DFT results

When Re at the Σ7 (321)[-111] symmetric tilt grain boundary in bcc Mo (one solute atom per 0.93 nm²) is calculated with RPBE (remark: only its sign in r2SCAN was checked against measurements), the free-surface minus interface segregation energy per solute atom (Rice-Wang, negative = embrittling), with the solute at its as-cleaved surface site is 0.35 eV.